{"compound": "Au1 Br6 Cu1 Rb2", "space_group": "C2/m, monoclinic", "method": "HSEsol", "calculated Eg [eV]": 1.32}
{"compound": "B6 Be1 C1", "space_group": "C2/m, monoclinic", "method": "r²SCAN", "calculated Eg [eV]": 1.35}
{"compound": "NiAs-type vanadium monosulfide", "system": "no spin", "method": "r²SCAN", "calculated Eg [eV]": 0.00}
{"compound": "B14 Ta3 Zr2", "space_group": "Amm2, orthorhombic", "method": "r²SCAN", "calculated Eg [eV]": 0.00}
{"compound": "barium metatantalate (BaTa2O6)", "space_group": "C2/m, monoclinic", "experiment": "BaTa2O6 (orthorhombic): band gap = 4.1 eV", "method": "r²SCAN", "calculated Eg [eV]": 4.52}
{"compound": "Na2LuBiS4", "space_group": "I-4m2", "method": "HSE06 with spin-orbit coupling", "calculated Eg [eV]": 0.42}
{"compound": "As3 Cd2 Cs3 Hg1", "space_group": "P-62m, hexagonal", "method": "HSEsol", "calculated Eg [eV]": 0.09}
{"compound": "K1 La1 S4 Si1", "space_group": "P21, monoclinic", "method": "HSE06", "calculated Eg [eV]": 3.74}
{"compound": "elpasolite Rb2KLuF6", "space_group": "Fm-3m, cubic", "method": "HSE06", "calculated Eg [eV]": 7.96}
{"compound": "Cs2 Fe1 Ni1 O4", "space_group": "P2221, orthorhombic", "method": "r2SCAN+U", "calculated Eg [eV]": 1.92}
{"compound": "cesium trichlorocuprate(II) (CsCuCl3)", "space_group": "C2/c, monoclinic", "experiment": "CsCuCl3 (perovskite): optical gap = 2.2 eV (film, direct, UV-Vis Tauc plot)", "method": "r2SCAN+rVV10", "calculated Eg [eV]": 0.87}
{"compound": "dolomite-type CaSn(BO3)2", "system": "start: r²SCAN", "method": "GW (G₀W₀@r2SCAN)", "calculated Eg [eV]": 7.02}